DFT results

Within HSE06, a Si dangling bond (backed by two C and one N) near the interface of nitrided SiO2 on 4H-SiC(11-20) (0.6 Å into the 4H-SiC from interface 2, total charge 0, reaction: Si• + H2 → Si-H + H) (remark: one path at one site in one model; the end was held apart, and is no minimum; this method missed its lab check) is found to have a reaction energy, ΔE of 0.49 eV. O vacancy in the vicinity of the a-In2O3/a-HfO2 interface (1.0 Å into the amorphous HfO2 from interface 1, total charge 0, reaction: the O vacancy + H2 → 2 H on its cations) was studied in HSE06 (remark: one path at one site in one model; an end point may not be fully relaxed; may include a change elsewhere in the stack; the path dips below its start; not checked against measurements), where its reaction energy, ΔE equals -1.11 eV. regular network Al-O bond near the interface of a-Al2O3 with an a-ZrO2 overlayer (1.0 Å into the amorphous Al2O3 from interface 1, total charge 0, reaction: among the atoms of Al-O + HF, a step that breaks Zr-F, Zr-F, O-Al, O-H and Al-O and forms O-H, Al-F and Al-F) was studied in HISS (remark: one path at one site in one model; an end point may not be fully relaxed; not checked against measurements), where its reaction energy, ΔE equals -0.27 eV. a near-interface Si dangling bond with three O back-bonds at SiO2/Si(110) (4.3 Å into the amorphous SiO2 from interface 2, total charge 0, reaction: Si• + H2 → Si-H + H) was studied in RPBE (remark: one path at one site in one model; the reactants have a lower arrangement; the products have a lower arrangement; the same calculation in HSE06 missed its lab check), where its reaction energy, ΔE equals 0.28 eV. Within HISS, an unsaturated bond on Si coordinated by two Si atoms and one Ge atom close to where nitrided SiO2 meets the (110) surface of Si0.75Ge0.25 strained to fit Si (0.6 Å into the Si0.75Ge0.25 from interface 1, total charge 0, reaction: Si• + H2 → Si-H + H) (remark: one path at one site in one model; the released atom ends up bonded, not free; an end point may not be fully relaxed; the path dips below its end; the same calculation in HSE06 missed its lab check) is found to have a reaction energy, ΔE of 0.38 eV. Within LC-ωPBE, a Si dangling bond (backed by three Si) near the interface of HfO2 on Si(001) (0.7 Å into the Si from interface 2, the lower (001) face of Si against HfO2, total charge 0, reaction: Si• + H2O → Si-OH + H) (remark: one path at one site in one model; the molecule starts bonded to another atom; the released atom ends up bonded, not free; an end point may not be fully relaxed; the path dips below its end; not checked against measurements) is found to have a reaction energy, ΔE of -0.32 eV. Within r2SCAN, DB_As (back bonds to 2 Ga + 1 Al) near the Al2O3/GaAs interface on the As-terminated (001) face of GaAs (1.0 Å into the GaAs from interface 2, the lower As-terminated (001) face of GaAs against Al2O3, total charge +1, reaction: As-H + H on an anion → bare As + H2) (remark: one path at one site in one model; the bonds that change differ from those named; an end point may not be fully relaxed; the path dips below its start; the reactants have a lower arrangement; not checked against measurements) is found to have a reaction energy, ΔE of -1.72 eV. Within HISS, a near-interface Si dangling bond backed by three Si, HfSiO4 on Si(001) (0.6 Å into the Si from interface 1, the upper (001) face of Si against HfSiO4, total charge 0, reaction: Si• + H2O → Si-OH + H) (remark: one path at one site in one model; the released atom ends up bonded, not free; an end point may not be fully relaxed; the path dips below its start; the path dips below its end; the reactants have a lower arrangement; the products have a lower arrangement; not checked against measurements) is found to have a reaction energy, ΔE of 0.22 eV. Within HISS, a Ga dangling bond back-bonded to three N atoms near the interface of SiO2 on the polar faces of GaN (0.7 Å into the GaN from interface 1, the Ga face, (0001), of GaN against SiO2, total charge 0, reaction: among the atoms of Ga• + HF, a step that breaks N-Ga, Ga-F and O-H and forms Ga-H, Ga-F and Ga-O) (remark: one path at one site in one model; not checked against measurements) is found to have a reaction energy, ΔE of 1.28 eV. a near-interface Ge dangling bond backed by three Ge, Al2O3 on Ge(001) (0.6 Å into the Ge from interface 2, the lower (001) face of Ge against Al2O3, total charge +1, reaction: Ge-H + H on an anion → bare Ge + H2) was studied in HSE06 (remark: one path at one site in one model; the end was held apart, and is no minimum; the path dips below its start; the reactants have a lower arrangement; not checked against measurements), where its reaction energy, ΔE equals 2.11 eV. O vacancy in the vicinity of the a-InGa3Zn2O8/a-HfO2 interface (0.2 Å into the amorphous HfO2 from interface 1, total charge +2, reaction: H in the O vacancy + H on a nearby anion → the vacancy + H2) was studied in r2SCAN (remark: one path at one site in one model; the reactants have a lower arrangement; the products have a lower arrangement; not checked against measurements), where its reaction energy, ΔE equals -0.13 eV. trivalent Si center back-bonded to two Si atoms and one O atom near the Si(001)/Al2O3 interface (0.6 Å into the Si from interface 1, the upper (001) face of Si against Al2O3, total charge 0, reaction: Si-H → bare Si + H in a nearby bond) was studied in r2SCAN (remark: one path at one site in one model; the same calculation in HSE06 missed its lab check), where its reaction energy, ΔE equals 2.04 eV. Within HSE06, an N vacancy near the interface of Si3N4 deposited on the polar faces of Al0.25Ga0.75N (1.2 Å into the amorphous Si3N4 from interface 1, the metal face, (0001), of Al0.25Ga0.75N against Si3N4, total charge +2, reaction: H in the N vacancy → the vacancy + H on a nearby anion) (remark: one path at one site in one model; the products have a lower arrangement; not checked against measurements) is found to have a reaction energy, ΔE of 0.12 eV. regular network In-O bond near the interface of a-InGaZnO4 with an a-Al2O3 overlayer (2.0 Å into the amorphous InGaZnO4 from interface 1, total charge 0, reaction: among the atoms of In-O + HF, a step that breaks In-O, In-O, In-O, In-O, Zn-O, O-Al and O-H and forms In-O, In-O, In-F, In-O, O-Al, O-Al and O-H) was studied in r2SCAN (remark: one path at one site in one model; not checked against measurements), where its reaction energy, ΔE equals -0.54 eV. an O vacancy near the interface of amorphous HfO2 on amorphous SiO2 (2.0 Å into the amorphous HfO2 from interface 1, total charge 0, reaction: among the atoms of the O vacancy + H2, a step that breaks Hf-H, Hf-O, Hf-H, Hf-O, Hf-O and Hf-H and forms Hf-O, Hf-H, Hf-O, Hf-O, Hf-O, Hf-O, Hf-H, Hf-H and O-Si) was studied in r2SCAN+rVV10 (remark: one path at one site in one model; may include a change elsewhere in the stack; the start was held apart, and is no minimum; the start differs between HSE06 and r2SCAN; not checked against measurements), where its reaction energy, ΔE equals -1.15 eV. oxygen vacancy (V_O) in the vicinity of the Al2O3/GaN(0001) interface (1.1 Å into the amorphous Al2O3 from interface 2, the N face, (000-1), of GaN against Al2O3, total charge 0, reaction: among the atoms of the O vacancy + H2, a step that breaks O-Al, Al-O, Al-Al, Al-H and O-H and forms Al-O, Al-H, Al-H, Al-O, Al-H, Al-O and Al-H) was studied in RPBE (remark: one path at one site in one model; the start differs between HSE06 and r2SCAN; not checked against measurements), where its reaction energy, ΔE equals -1.86 eV. Within RPBE, a near-interface Ge dangling bond backed by three Ge, GeO2 on Ge(001) (1.5 Å into the Ge from interface 2, total charge 0, reaction: Ge• + HF → Ge-F + H) (remark: one path at one site in one model; the released atom ends up bonded, not free; the reactants have a lower arrangement; not checked against measurements) is found to have a reaction energy, ΔE of 0.83 eV. an N vacancy near the interface of Si3N4 deposited on the polar faces of GaN (3.3 Å into the GaN from interface 2, the N face, (000-1), of GaN against Si3N4, total charge +2, reaction: H in the N vacancy → the vacancy + H on a nearby anion) was studied in HISS (remark: one path at one site in one model; not checked against measurements), where its reaction energy, ΔE equals -0.50 eV. Within HSE06, a regular Al-O bond near the interface of Al2O3 on Al0.25Ga0.75N(0001) (1.6 Å into the amorphous Al2O3 from interface 1, the Ga face, (0001), of Al0.25Ga0.75N against Al2O3, total charge 0, reaction: among the atoms of Al-O + HF, a step that breaks O-Al, Al-F, O-H and Al-F and forms O-H, O-Al, Al-F and Al-F) (remark: one path at one site in one model; not checked against measurements) is found to have a reaction energy, ΔE of 2.08 eV. O vacancy near the amorphous SiO2/amorphous InGaZnO4 interface (model 2) (5.4 Å into the amorphous SiO2 from interface 1, total charge 0, reaction: Si-Si + H2S → Si-SH + H-Si) was studied in r2SCAN (remark: one path at one site in one model; an end point may not be fully relaxed; the path dips below its start; not checked against measurements), where its reaction energy, ΔE equals 0.36 eV. Within HSE06, an O vacancy near the interface of Hf0.5Zr0.5O2/SiO2 on the (001) surface of Si (0.1 Å into the amorphous SiO2 from interface 2, the first interface of SiO2 with Hf0.5Zr0.5O2, total charge +2, reaction: H in the O vacancy + H on a nearby anion → the vacancy + H2) (remark: one path at one site in one model; not checked against measurements) is found to have a reaction energy, ΔE of -0.81 eV. a regular Si-Si bond near the interface of Si4O5N2 on Si(001) (1.0 Å into the Si from interface 1, total charge +1, reaction: among the atoms of Si-H-Si, a step that breaks Si-H and Si-H and forms Si-Si and O-H) was studied in HISS (remark: one path at one site in one model; the products have a lower arrangement; not checked against measurements), where its reaction energy, ΔE equals 1.36 eV. Within r2SCAN, O vacancy in the vicinity of the a-InGaZnO4/a-HfO2 interface (6.3 Å into the amorphous InGaZnO4 from interface 1, total charge +2, reaction: H in the O vacancy + H on a nearby anion → the vacancy + H2) (remark: one path at one site in one model; the end was held apart, and is no minimum; the H2 is bound to the site; not checked against measurements) is found to have a reaction energy, ΔE of 1.56 eV. a two-Si-backed N dangling-bond trap near the Si3N4-on-Si(001) interface (1.6 Å into the amorphous Si3N4 from interface 1, total charge +1, reaction: among the atoms of N-H + H on an anion, a step that breaks Si-Si, N-H and N-H and forms Si-N, Si-H and N-H) was studied in HISS (remark: one path at one site in one model; not checked against measurements), where its reaction energy, ΔE equals -0.60 eV. Within r2SCAN, regular network In-O bond near the interface of a-In3GaZn2O8 with an a-HfO2 overlayer (2.3 Å into the amorphous In3GaZn2O8 from interface 1, total charge 0, reaction: among the atoms of In-O + HF, a step that breaks O-H and forms O-H) (remark: one path at one site in one model; not checked against measurements) is found to have a reaction energy, ΔE of 0.40 eV. near-interfacial nitrogen vacancy in the Si2N2O/Si(001) system (1.4 Å into the amorphous Si2N2O from interface 1, total charge +1, reaction: among the atoms of the N vacancy + H2, a step that breaks N-Si, Si-Si and H-H and forms Si-H and Si-H) was studied in r2SCAN (remark: one path at one site in one model; not checked against measurements), where its reaction energy, ΔE equals -0.25 eV. Within HISS, a Ge2O≡Si• center near the interface of HfO2/SiO2 with Si0.75Ge0.25(001) coherently strained to Si (0.4 Å into the Si0.75Ge0.25 from interface 4, the lower (001) face of Si0.75Ge0.25 against SiO2, total charge 0, reaction: among the atoms of Si-Cl + H2O, a step that breaks Si-Cl and forms Si-O, Hf-Cl and Cl-H) (remark: one path at one site in one model; the reactants have a lower arrangement; not checked against measurements) is found to have a reaction energy, ΔE of -1.09 eV. a Ga dangling bond (backed by three N) near the interface of SiO2 on the polar faces of Al0.25Ga0.75N (0.6 Å into the Al0.25Ga0.75N from interface 1, the metal face, (0001), of Al0.25Ga0.75N against SiO2, total charge 0, reaction: among the atoms of Ga• + HF, a step that breaks O-H and forms O-H) was studied in r2SCAN+rVV10 (remark: one path at one site in one model; the reactants have a lower arrangement; not checked against measurements), where its reaction energy, ΔE equals 0.45 eV. Within HISS, an O vacancy near the interface of amorphous SiO2 on β-Ga2O3(-201) (1.0 Å into the β-Ga2O3 from interface 1, total charge 0, reaction: the O vacancy + H2 → 2 H on its cations) (remark: one path at one site in one model; a lower spin state wasn't relaxed; not checked against measurements) is found to have a reaction energy, ΔE of -4.34 eV. a Si dangling bond (backed by two N and one O) near the interface of SiO2 on Si3N4 (0.7 Å into the amorphous Si3N4 from interface 2, total charge 0, reaction: Si-H → bare Si + H on a nearby anion) was studied in HISS (remark: one path at one site in one model; not checked against measurements), where its reaction energy, ΔE equals 0.81 eV. Within RPBE, regular network Al-O bond near the interface of a-In3GaZn2O8 with an a-Al2O3 overlayer (0.0 Å into the amorphous Al2O3 from interface 1, total charge 0, reaction: among the atoms of Al-O + H2, a step that breaks In-O, In-O, Zn-O, O-Al, O-Al, Al-O and H-H and forms Ga-H, Ga-O, In-H, Zn-O, Zn-O, O-Al, O-H and Al-O) (remark: one path at one site in one model; may include a change elsewhere in the stack; not checked against measurements) is found to have a reaction energy, ΔE of 0.18 eV. an As dangling bond (backed by one Al, one Ga and one In) near the interface of Al2O3 on As-terminated In0.5Ga0.5As(001) (1.1 Å into the In0.5Ga0.5As from interface 1, the upper As-terminated (001) face of In0.5Ga0.5As against Al2O3, total charge 0, reaction: among the atoms of As• + HF, a step that breaks F-H and forms As-H) was studied in r2SCAN (remark: one path at one site in one model; not checked against measurements), where its reaction energy, ΔE equals -0.73 eV.